Compound	System	Functional	Remark	Result
tricarbonyl(1,3-cyclohexadiene)ruthenium adsorbed on hydroxylated anatase TiO2(001), with 4.7 terminal OH per nm²	coverage 0.78 per nm², intact	RPBE-D3//r2SCAN+rVV10	not checked against measurements; the real surface's reconstruction is left out	E_slab+ads − E_slab − E_ads,free -0.79 eV
CO2 adsorbed on the Si-terminated NbSi2(10-12) surface	-	optB88-vdW//rev-vdW-DF2	the same calculation in rev-vdW-DF2 missed its lab check; the surface itself rearranges; some starts fell apart, so it may be short-lived	chemisorption or physisorption energy (negative if bound) -0.66 eV; formation energy relative to H2O(g), CH4(g) and H2(g) 1.21 eV
HfCp2Me2 adsorbed on β-Si3N4(0001) with 6.0 F and 6.0 NH per nm²	molecularly adsorbed at 0.67 per nm²	RPBE-D3//r2SCAN+rVV10	not checked against measurements; at best metastable, as a reacted form is lower in r2SCAN+rVV10	E_slab+ads − E_slab − E_ads,free -0.56 eV
O3 on amorphous HfO2 with 6.7 OH/nm²	molecularly adsorbed at 0.84 per nm²	rev-vdW-DF2//r2SCAN+rVV10	not checked against measurements; the gap nearly closes, so it's sensitive to the cell and method; one small patch, and a learned potential made the glass	E_slab+ads − E_slab − E_ads,free -0.73 eV
HNEtMe adsorbed on amorphous SiO2 with 4.1 OH per nm²	molecularly adsorbed at 0.69 per nm²	r2SCAN+rVV10	this method missed its lab check; one small patch, and a learned potential made the glass; the surface is metastable, as it has a lower form; at best metastable, as a reacted form is lower in r2SCAN+rVV10	E_slab+ads − E_slab − E_ads,free -1.07 eV
cyclo[CH2CH2CH2CH2CHCH] adsorbed on Si-terminated C54-TiSi2(111)	-	optB88-vdW//rev-vdW-DF2	the same calculation in rev-vdW-DF2 missed its lab check	chemisorption or physisorption energy (negative if bound) -0.86 eV; formation energy relative to CH4(g) and H2(g) 4.36 eV
SiMe3(NMe2) adsorbed on amorphous Al2O3 with 7.2 OH per nm²	molecularly adsorbed at 0.90 per nm²	RPA@PBEsol//r2SCAN+rVV10	not checked against measurements; one small patch, and a learned potential made the glass; the surface is metastable, as it has a lower form	E_slab+ads − E_slab − E_ads,free -0.85 eV
Ti(NMe2)4 adsorbed on Si(111), with one CH3 on each top Si atom	molecularly adsorbed at 0.87 per nm²	RPBE-D3//r2SCAN+rVV10	not checked against measurements	E_slab+ads − E_slab − E_ads,free -0.52 eV
MoO2Cl2 on NH-covered TiN(111) (θ = 1 ML NH, next-layer N sites)	molecularly adsorbed at 1.08 per nm²	vdW-DF2	not checked against measurements; an idealized termination	E_slab+ads − E_slab − E_ads,free -1.05 eV
CH2 on clean Rh(111)	molecularly adsorbed at 1.01 per nm²	vdW-DF2	the same calculation in r2SCAN+rVV10 missed its lab check; at best metastable, as a reacted form is lower in r2SCAN+rVV10	E_slab+ads − E_slab − E_ads,free -3.68 eV
SiCl4 on clean Ru(0001)	molecularly adsorbed at 0.99 per nm²	RPA@PBEsol//r2SCAN+rVV10	not checked against measurements; at best metastable, as a reacted form is lower in r2SCAN+rVV10	E_slab+ads − E_slab − E_ads,free -0.37 eV
OH adsorbed on fluorinated β-Ga2O3(010), with 2.9 terminal F and 8.7 bridging F per nm²	coverage 0.73 per nm², intact	HSE06-D3//r2SCAN+rVV10	not checked against measurements; the surface is metastable, as it has a lower form	E_slab+ads − E_slab − E_ads,free -1.27 eV
acetylacetone (enol) adsorbed on bare Ti(0001)	coverage 0.84 per nm², intact	r2SCAN+rVV10	this method missed its lab check; the slab's magnetism is unchecked; the slab's magnetism is probably much exaggerated; at best metastable, as a reacted form is lower in r2SCAN+rVV10	E_slab+ads − E_slab − E_ads,free -4.35 eV
HfCl4 adsorbed on AlN(10-10), with one F on each top Al and one H on each top N	coverage 1.08 per nm², intact	ωB97M-V//r2SCAN+rVV10	not checked against measurements	E_slab+ads − E_slab − E_ads,free -1.47 eV
SiI3OCH3 adsorbed on the Si-terminated TaSi2(10-12) surface	-	rev-vdW-DF2	this method missed its lab check	chemisorption or physisorption energy (negative if bound) -0.70 eV; formation energy with gas-phase CH4, H2O, SiH4, HI and H2 molecules as reference -2.47 eV
adsorbed HCl on NiSi(111) (mixed Ni/Si termination, Cl precoverage 6.9 nm⁻²)	supercell area of 1.16 nm²	RPBE//rev-vdW-DF2	the same calculation in rev-vdW-DF2 missed its lab check on clean surfaces	chemisorption or physisorption energy (negative if bound) 0.12 eV; coverage-induced change in adsorption energy from the clean surface (positive if weaker) 0.08 eV